Crystal  Method  dE_g/dT at 300 K [meV/K]  Zero-point renormalization of the band gap [meV]  ΔEg at 300 K relative to the static-lattice gap [meV]  Change in band gap from 0 to 300 K [meV]  Mean optical dielectric constant  expt.
β-digallium triselenide  DFT (r2SCAN)  -0.69  -94  -250  -156  6.90  Ga2Se3 (phase not stated): electronic permittivity 8.9